Simulation summary

## C4H3N3 in No. 7
r²SCAN+rVV10 shifted to the HSE06 gap results
long-wavelength index of refraction: 1.77
optical permittivity ε_opt: 3.13
index of refraction n for 589 nm light: 1.81
long-wavelength Δn: 0.435
birefringence value (Δn) at λ = 589 nm: 0.480
V-number: 27

## Tl2Hg2PaI6 (thallium mercury protactinium iodide) in No. 12
r²SCAN+rVV10 shifted to the HSE06 gap results
long-wavelength index of refraction: 2.15
optical permittivity ε_opt: 4.61
index of refraction n for 589 nm light: 2.24
long-wavelength Δn: 0.124
birefringence value (Δn) at λ = 589 nm: 0.145
lowest photon energy with direct absorption coefficient α_dir ≥ 1 μm⁻¹: 3.56 eV

## Tl2Sr(SeO4)2 in No. 166
r²SCAN shifted to the HSE06 gap results
long-wavelength index of refraction: 1.89
optical permittivity ε_opt: 3.58
index of refraction n for 589 nm light: 1.93
long-wavelength Δn: 0.023
birefringence value (Δn) at λ = 589 nm: 0.027
V-number: 33

## CsRbAgAs (cesium rubidium silver arsenide) in No. 11
r²SCAN+rVV10 shifted to the HSE06 gap results
long-wavelength index of refraction: 2.56
optical permittivity ε_opt: 6.55
index of refraction n for 589 nm light: 3.19
long-wavelength Δn: 0.328
birefringence value (Δn) at λ = 589 nm: 0.972
lowest photon energy with direct absorption coefficient α_dir ≥ 1 μm⁻¹: 1.89 eV